Calculated properties

clean Ge(001)-2×1, reaction Bi (adatom) + Ge (top layer) → Bi (top layer) + Ge (adatom) (incorporation of an adatom), 2.56 nm² cell
functional: r²SCAN+rVV10
remark: not checked against measurements
E_inc (negative = favorable): -0.22 eV

ferroelectric orthorhombic hafnium dioxide, V(O)-Al(Hf) complex, charge 0, spin 1/2, on the O site with 4 Hf at a mean 2.18 Å, about C1 symmetry, nucleus: O with 3 Hf at 2.04 to 2.15 Å, 5.09 Å from the atom with the most spin
functional: PBEsol on HSE06 geometries
remark: the electron may be partly the host's own
isotropic ¹⁷O HFCC: -9.66 MHz
uniaxial hyperfine constant b of the oxygen-17 nucleus (A∥ = a + 2b): -1.88 MHz
electric quadrupole interaction constant eQV_zz/h of O-17: 1.85 MHz
Voronoi atomic spin population ρ: 0.014 electrons

Sb_i in amorphous W₄N, relaxed from the largest voids, site-averaged
functional: RPBE on r²SCAN geometries
remark: the same calculation in r2SCAN missed its lab check; a learned potential made the glass; single hops understate the barrier to diffusion
migration barrier of the lowest-energy single hop, relative to its starting site: 1.83 eV
solution energy at the transition state of the lowest-barrier hop (bulk Sb reference): 3.68 eV

an extra Ti atom in amorphous Al3O3N, charge 0, mean over cells' lowest sites
functional: r²SCAN+rVV10 on r²SCAN geometries
remark: not checked against measurements; a learned potential made the glass
insertion energy relative to bulk Ti: 1.72 eV
E_sol (ref. free Ti atom): -3.15 eV

Ir(111), with a quarter layer of O in fcc hollows (2×2), after adsorbing 7.9 F per nm², removal of one surface atom as IrF4(g), 1.02 nm² cell
functional: rev-vdW-DF2//r²SCAN+rVV10
remark: not checked against measurements; a rebuilt layer, which a real surface needn't reach; an upper bound
removal energy of the most easily removed site found, with surface species providing any ligands: 4.64 eV

non-crystalline In₂O₃, In atom (bonded to 7 O; to 6 O without the defect; 2.66 Å from the defect) at interstitial H (charge +1; as a hydroxyl; nearest metals In at 2.4 Å, In at 2.7 Å, In at 2.7 Å, In at 2.8 Å and In at 2.8 Å)
functional: LAK on r²SCAN geometries
remark: such values missed their lab check, which had only other elements; a learned potential made the glass
nuclear quadrupole interaction constant C_Q(¹¹⁵In): 232 MHz

aqueous Si(OH)₂F-OSiH₃ + HF₂⁻ reaction (Si–O cleavage, SiO₂ cluster model), 1 further explicit water, etchant at 1 mol/L, associative path
functional: ωB97M-V/SMD//B3LYP-D4
remark: this method missed its lab check; the change with temperature is unreliable; with so few waters the barrier may be far off
largest free energy barrier at 80 °C measured from the reactants or any preceding minimum: 41.6 kJ/mol
log10 of the Eyring rate constant per bond (s⁻¹) at 80 °C and 1 M etchant: 6.7

N₂O on acac-precovered Ru(0001) (2.5 acac/nm²), 1.59 nm² cell, acac: acetylacetonate
functional: optB88-vdW//rev-vdW-DF2
remark: the same calculation in rev-vdW-DF2 missed its lab check on clean surfaces
binding energy to the surface (negative if bound): -1.42 eV

siloxane-bridged (0001) surface of α-quartz SiO₂, initially bare, after substitution of 2 Cl for each of 0.7 O atoms per nm², surface unit cell of 1.44 nm²
functional: RPBE//r²SCAN+rVV10
remark: a rebuilt layer, which a real surface needn't reach
vacuum level shift relative to the unmodified surface, referenced to the electrostatic potential deep in the slab: 0.03 eV

amorphous In-Zn oxide (In:Zn = 2:1), O atom (bonded to 2 In and 2 Zn; 3.56 Å from the defect) at interstitial H (charge -1; as H on metal; nearest metals In at 1.8 Å, In at 2.1 Å, In at 2.4 Å, Zn at 3.0 Å and Zn at 3.1 Å)
functional: LAK on r²SCAN geometries
remark: such values missed their lab check; a learned potential made the glass; usually not the lowest form at this charge
¹⁷O C_Q: -2.22 MHz

amorphous indium-zinc oxide (1:2 In:Zn), Zn atom (neighbours O at 1.92, 1.92 and 1.94 Å; nearest metal Zn at 2.86 Å; 2.52 Å from the defect) at an O vacancy (charge +2; the missing O was bonded to 1 In and 3 Zn; nearest metals Zn at 2.0 Å, Zn at 2.1 Å, Zn at 2.5 Å, In at 2.8 Å and In at 2.9 Å)
functional: r2SCAN meta-GGA
remark: such values missed their lab check; a learned potential made the glass; includes a lasting rearrangement of the glass
C_Q (e²qQ/h) of ⁶⁷Zn: 46.7 MHz
electric-field-gradient (EFG) asymmetry η: 0.35

bare bixbyite Y2O3(111), reaction Y(dmae)3* + 3 H* (on O) → Y vacancy holding 3 H + Y(dmae)3(g) (dmae = 2-dimethylaminoethoxide) at a top Y atom (originally bonded to 5 O), 1.94 nm² cell
functional: rev-vdW-DF2//r²SCAN+rVV10
remark: not checked against measurements; a state may be metastable
energy required for desorption of the etch product: 6.02 eV

H2O attack on the Si-P bond of Si(OH)₃-PH₂ (P-doped Si cluster model) in aqueous solution, leading to its cleavage, 3 additional explicit water molecules, pure water, associative mechanism
functional: PBE0-D3(BJ)/SMD//B3LYP-D4
remark: this method missed its lab check
largest free energy barrier at 25 °C measured from the reactants or any preceding minimum: 83.0 kJ/mol
log10 of the pseudo-first-order Eyring rate constant per bond in s⁻¹ at 25 °C in pure water: -1.7

β-trisilicon tetranitride [P6₃/m], Ti(Si)-P(Si) complex, charge -2, spin 1/2, about C1 symmetry, nucleus: Si with 4 N at 1.67 to 1.77 Å, 2.96 Å from the atom with the most spin
functional: HSE06 hybrid DFT
remark: the isotropic part lacks core polarization
²⁹Si principal hyperfine coupling constant (smallest in magnitude): -20.2 MHz
²⁹Si A-tensor principal component of second-largest magnitude: -20.9 MHz
²⁹Si principal hyperfine coupling constant of largest magnitude: -23.2 MHz

SiH₃CH₃* → SiH₂CH₃* + H* step on Si-terminated CoSi₂(111) at an N,N'-diisopropylacetamidinate (iPr-amd) precoverage of 1.3 nm⁻², 1.49 nm² cell, iPr-amd: N,N'-diisopropylacetamidinate
functional: optB88-vdW//rev-vdW-DF2
remark: the same calculation in rev-vdW-DF2 missed its lab check on clean surfaces' barriers
activation energy from the adsorbed reactant: 0.84 eV
reverse barrier referenced to the products adsorbed separately: 1.35 eV
TS energy vs. gas-phase reactant: 0.46 eV

MoS₂, 6 layers, stacked AbA BcB CaC BcB CaC AbA, sites labeled bottom to top, uppercase for anions and lowercase for cations
functional: rev-vdW-DF2
remark: not checked against measurements
Δz between the facing atomic planes of layers 1 and 2 (bottom layer = 1): 3.016 Å
Δz between the facing atomic planes of layers 2 and 3 (bottom layer = 1): 3.015 Å
Δz between the facing atomic planes of layers 3 and 4 (bottom layer = 1): 3.016 Å
Δz between the facing atomic planes of layers 4 and 5 (bottom layer = 1): 3.016 Å
Δz between the facing atomic planes of layers 5 and 6 (bottom layer = 1): 3.016 Å